DFT results

cesium hexafluorotantalate (R-3m) by r2SCAN -> weighted surface energy of the Wulff shape 0.11 J m-2, flatness of the minimum-surface-energy crystal shape 1, elongation of the Wulff shape 1.22, E_form (5 nm NP) -3.515 eV/atom
anti-La2O3-type Mg3Sb2 by r2SCANh -> computed minimum direct energy gap 2.16 eV, computed band-gap energy (incl. SOC) 0.83 eV, mass per unit volume 4.03 g cm⁻³, signed distance to the hull of all other phases (positive above) 21 meV per atom [observed: band gap 0.82 eV (α, 298 K), density 4.088 g/cm³ (α)]
InTa8Te (P4/nmm) by r2SCAN+rVV10 -> volume per atom 19.3 Å3/atom
O54Pb18PdTi12Zr5 (Pm) by r2SCAN -> volume per atom 13.4 Å3/atom
Ir3Pt2Re (P2/m) by r2SCAN -> volume per atom 14.6 Å3/atom
TbScPd (I41/amd) by r2SCAN -> G 32 GPa, elastic modulus (E) 84 GPa
B3BeGaO7 (C2/m) by HSE06 -> magnetic moment 0.00 Bohr magnetons per atom
La3N6NdO5Si4 (P213) by r2SCAN -> G 56 GPa, elastic modulus (E) 148 GPa
YAP (yttrium orthoaluminate), (121) face by r2SCAN -> ionization potential 6.65 eV
BeTa (Cmcm) by r2SCAN -> ΔE_f -0.21 eV/atom
triclinic copper metavanadate by r2SCAN+U+rVV10 -> ΔE_f -1.98 eV/atom
F6TiTl2 (R-3m) by HSE06 -> magnetic moment 0.00 Bohr magnetons per atom
AlCNSi (Pca21) by r2SCAN -> volume per atom 10.4 Å3/atom
Li2NOY (P3m1) by r2SCAN -> magnetic moment 0.00 Bohr magnetons per atom
OsRu2W (Ama2) by r2SCAN -> volume per atom 14.2 Å3/atom
beta-vanadium pentoxide by r2SCAN+rVV10 -> ΔE_f -2.49 eV/atom [observed: V2O5 (orthorhombic, Pmmn): formation enthalpy -1551 kJ/mol (298 K)]
AgKNaS4Sb (I-4) by r2SCAN+rVV10 -> G 12 GPa, elastic modulus (E) 31 GPa
irarsite (AsIrS) (P213) by HSE06 -> computed minimum direct energy gap 2.91 eV
CaO5PtSi (P212121) by HSE06 -> computed energy gap 2.77 eV
Hf3ZrO8 (I-42m) by r2SCAN -> mass per unit volume 9.37 g cm⁻³, signed distance to the hull of all other phases (positive above) 43 meV per atom, atomisation energy per atom 7.70 eV/atom
HfMgN3Sc (C2/m), (131) face by r2SCAN -> ionization potential 4.03 eV
IrPd3Te4 (P-3m1), (01-12) face by r2SCAN -> E_surf 0.34 J m-2
Al2O6Te (Pnma) by r2SCAN -> mass per unit volume 4.90 g cm⁻³, signed distance to the hull of all other phases (positive above) 89 meV per atom, atomisation energy per atom 5.24 eV/atom
C4ScV4 (I4/m) by r2SCAN -> volume per atom 10.5 Å3/atom
Hf2In (P63/mmc), (10-12) face by r2SCAN -> E_surf 1.58 J m-2
FeMg4P6Rh6 (Im-3m) by r2SCAN -> ΔE_f -0.76 eV/atom
AlCuF4 (P21/c) by r2SCAN -> volume per atom 12.4 Å3/atom
Al4BeNiO8 (Cmc21) by r2SCAN+U -> B_0 231 GPa
AgMo2S6Ta (Cmcm) by r2SCAN+rVV10 -> magnetic moment 0.00 Bohr magnetons per atom
MgBe2Te3 (Cmc21) by a search for surface states (r2SCAN+rVV10) (remark: may differ on a face or cut of like energy) -> surface band gap (semilocal DFT) 2.63 eV
F18Hg3Y4 (I-43m) by HSE06 -> computed energy gap 4.96 eV
antiperovskite CCo3Sn by r2SCAN -> max. atomic moment 0.97 Bohr magnetons, saturation magnetisation μ_0M_s 0.60 T, Fermi-level spin polarization magnitude 43 %, energy of the lowest non-ferromagnetic order relative to the ferromagnetic state 46 meV per magnetic atom